Computed values

## V5Pt (C2/m)
PET-MAD-S 1.6 (machine-learned potential) results
formation energy: -0.30 eV/atom

## MnCd3Se4 (P-42m)
DFT (PBEsol) results
formation energy: -0.49 eV/atom

## Rb2ZrClI3Br2 (Cm, no. 8)
r2SCAN meta-GGA results
formation energy: -1.83 eV/atom

## Ni4SeTe3 (R3m, no. 160)
rSCAN results
remark: doubtful: it includes the strain energy of another functional's geometry
formation energy: -0.12 eV/atom

## SnGe3STe3 (Pm, no. 6)
HSE06 hybrid DFT results
formation energy: -0.10 eV/atom

## KTlH2I4 (I422, no. 97)
HSE06 hybrid DFT results
formation energy: -0.64 eV/atom

## HgBe2SSe2 (P3m1, no. 156)
r2SCAN+D3(BJ)+SOC results
formation energy: -0.66 eV/atom

## LaRuSn3 (I4mm, no. 107)
revTPSS results
formation energy: -0.55 eV/atom

## Ga3AlAsSb2P (Pm, no. 6)
rSCAN results
remark: doubtful: it includes the strain energy of another functional's geometry
formation energy: -0.37 eV/atom

## Al8NP7 (P-4m2, no. 115)
AM05 results
remark: doubtful: it includes the strain energy of another functional's geometry
formation energy: -0.55 eV/atom

## SrCaNCl (R-3m, no. 166)
DFT (PBEsol) results
formation energy: -1.58 eV/atom

## Y4N2BrCl5 (Cm)
r2SCAN+D3(BJ)-ATM results
formation energy: -2.49 eV/atom